compound & space group & method & modulus of rigidity [GPa] & elastic modulus (E) [GPa] \\
\hline
NaMo6Sb2 & I4/mmm & r²SCAN & 50 & 131 \\
ScTiPd$_{2}$Sn$_{2}$ & #115 & LDA & 39 & 106 \\
Rh2ZnGe & Fm-3m & r²SCAN & 66 & 180 \\
BaYAuTe3 & Cmcm & r2SCAN+rVV10 & 19 & 50 \\
BaMg$_{2}$N$_{2}$ & #164 & r²SCAN & 63 & 154 \\
NiTi$_{2}$S$_{4}$ & #10 & r²SCAN & 57 & 139 \\
AgTa$_{7}$S$_{14}$ & #176 & r²SCAN & 26 & 66 \\
Nd$_{3}$AsTe$_{3}$ & #214 & r2SCAN+rVV10 & 28 & 68 \\
LiMg$_{7}$Te$_{7}$Cl & #81 & r2SCAN+rVV10 & 11 & 28 \\
CaCu$_{2}$O$_{4}$ & #68 & PBEsol & 23 & 62 \\
KRh4Ga2Bi2 & P4/mmm & r²SCAN & 31.2 & 77.6 \\
LaFeGe$_{2}$ & #2 & r²SCAN & 43 & 109 \\
TaNbC & #164 & r²SCAN & 129 & 331 \\
Pd$_{8}$GeTe & #81 & r2SCAN+rVV10 & 28 & 79 \\
K$_{3}$TlNbO$_{3}$F$_{3}$ & #161 & r2SCAN+rVV10 & 15 & 40 \\
Ce7Ni2O16 & Cmmm & r2SCAN+U & 74 & 196 \\